crystal; symmetry; case; theory; remark; result
β-Si₃N₄; -; B interstitial migration, path: the lowest for long-range travel along one line, charge +1; HSE06; not checked against measurements; "lowest principal value of the saddle's elastic dipole less the ground state's orientation average (positive if it expands the crystal) 2.8 eV; middle principal value of the saddle's elastic dipole less the ground state's orientation average (positive if it expands the crystal) 4.8 eV; highest principal value of the saddle's elastic dipole less the ground state's orientation average (positive if it expands the crystal) 23.9 eV"
GaAs (space group F-43m) doped with 6.9×10²⁰ cm⁻³ Se occupying 3.12% of the As sublattice; -; periodic array of neutral dopants, at the undoped r2SCAN lattice, no spin-orbit coupling; HSE06 on r2SCAN geometries; not checked against measurements; "band velocity relative to the undoped band's (corrected for the array's band folding, at the Fermi surface) 0.97; spectral weight kept by the unfolded band (at the Fermi surface) 85 %; share of the band on Se (at the Fermi surface) 4.1 %; share of the band on the replaced atom before doping (at the Fermi surface) 1.3 %"
tetragonal tantalum silicide (Ta₂Si); #140; Ta monovacancy; r2SCAN + dilute-defect thermodynamics; this method missed its lab check on diffusion in compounds; "effective (Arrhenius) formation energy at 300 °C (stoichiometric crystal) 2.74 eV; effective (Arrhenius) formation energy at 300 °C (0.2 at.% excess Si) 1.83 eV; effective (Arrhenius) formation energy at 300 °C (0.2 at.% excess Ta) 3.95 eV"
monoclinic HfO2; P21/c; interstitial Mo, net spin 1 μB at charge +5 and 2 μB at charge +4; HSE06; "the spin is unsure; an unsure charge correction; such values missed their lab check"; "relaxation energy (charge +5, from the geometry of charge +4) 0.95 eV; Huang Rhys factor (charge +5, from the geometry of charge +4) 21; effective phonon energy (charge +5, along the +5/+4 configuration coordinate) 39 meV; relaxation energy (charge +4, from the geometry of charge +5) 0.97 eV; Huang Rhys factor (charge +4, from the geometry of charge +5) 22; effective phonon energy (charge +4, along the +5/+4 configuration coordinate) 38 meV"